Calculations on CaAsO$_3$ (space group R-3, No. 148) with HLE17 yield an effective mass of electrons of 0.42 m0. Calculations on In$_2$Al$_3$P$_4$Sb (space group Cm, No. 8) with r2SCAN yield an effective mass of electrons of 0.33 m0. With HSE06, we obtain for Pb$_2$AlNbO$_6$ (space group Fm-3m, No. 225) (using the Ba$_2$AlNbO$_6$ cell parameters) (remark: doubtful) an effective mass of electrons of 0.59 m0. With HSE06+D3(BJ), we obtain for C$_2$H$_2$N$_4$O$_{12}$ (space group P2$_1$/c, No. 14) an effective mass of electrons of 6.72 m0. Calculations on SrCu$_2$O$_4$ (space group I4$_1$/a, No. 88) with r2SCAN yield an effective mass of electrons of 5.91 m0. Calculations on C$_7$H$_{10}$O$_5$ (space group P2$_1$, No. 4) (under 3 GPa) with MS-PBEl yield an effective mass of electrons of 4.04 m0. With HSE06, we obtain for CSe2 (space group Pa-3) (at 1.5 GPa) an effective mass of electrons of 1.38 m0. With HSE06, we obtain for Ag$_2$CdSiS$_2$Se$_2$ (space group C2, No. 5) ([010] axis strained uniaxially by -1.6%) an effective mass of electrons of 0.18 m0. Calculations on MgCoGaO4 (space group Imma) with BEEF-vdW yield an effective mass of electrons of 0.68 m0. With WC, we obtain for AgHgSI (space group Pmma) (+0.8% biaxial strain in the (001) plane) an effective mass of electrons of 0.24 m0. With HSE06, we obtain for indium sesquioxide (space group Cmc2$_1$, No. 36) (+3% isotropic strain within the (001) plane) an effective mass of electrons of 0.29 m0. In the lab, unstrained In2O3 (Ia-3) shows an electron mass of 0.3 m_e (crystalline). With optB88-vdW, we obtain for C$_{10}$H$_6$Cl$_2$N$_2$S$_2$ (space group P-1, No. 2) (under 3 GPa) an effective mass of electrons of 0.85 m0. With HISS, we obtain for sodium niobium oxide (space group Pm-3m, No. 221) (remark: doubtful) an effective mass of electrons of 0.42 m0. With r2SCAN+rVV10, we obtain for C$_5$H$_{13}$N$_3$O$_3$ (space group P-1, No. 2) (+2% equibiaxial strain in (001), other strain components zero) (remark: doubtful: a control may not isolate what it is meant to, or may not be quite as described) an effective mass of electrons of 7.11 m0. With HSE06, we obtain for Rb3NbO4 (space group I-42m) (+3% biaxial strain in the (100) plane) an effective mass of electrons of 0.59 m0. Calculations on MgSnSeTe (space group P6$_3$mc, No. 186) (using the CdSnSeTe cell parameters) with LDA yield an effective mass of electrons of 0.35 m0. With r2SCAN+D3(BJ), we obtain for La$_2$PbI$_2$ (space group R-3m, No. 166) (+0.5% isotropic strain within the (001) plane) (remark: doubtful) an effective mass of electrons of 0.43 m0. Calculations on Cd$_3$SnSe$_4$ (space group I-42m, No. 121) with r2SCAN (remark: doubtful) yield an effective mass of electrons of 0.80 m0. With r2SCAN, we obtain for Cs$_2$SiH$_6$ (space group Fm-3m, No. 225) ([001] axis strained uniaxially by +2%) an effective mass of electrons of 0.44 m0. Calculations on CsNa$_2$SbSe$_4$ (space group I-42m, No. 121) ([100] axis strained uniaxially by +1.6%) with r2SCAN yield an effective mass of electrons of 0.81 m0. Calculations on ordered In$_{0.4}$Ga$_{0.6}$P (space group Imm2, No. 44) (-1.6% isotropic strain within the (100) plane) with r2SCAN yield an effective mass of electrons of 0.38 m0. With r2SCAN, we obtain for MgCdHg2Se4 (space group P-1) (+2.4% biaxial strain in the (010) plane, other dimensions held) an effective mass of electrons of 0.31 m0. With PBEsol, we obtain for Na9AsTe3 (space group Pm-3m) an effective mass of electrons of 0.17 m0. Calculations on ScGa2AlN4 (space group Pmm2) with PBEsol yield an effective mass of electrons of 0.29 m0.